interstitial Cl in amorphous In-Ga oxide (In:Ga = 1:2), charge -1, as a chloride ion, with Cl bonded to Ga at 2.45 Å, In at 2.84 Å, In at 2.99 Å / r²SCAN (remark: a learned potential made the glass) / highest local vibrational mode frequency of the defect (harmonic, frozen host): 244 cm^-1 / QTAIM charge of that Cl atom: -0.69 e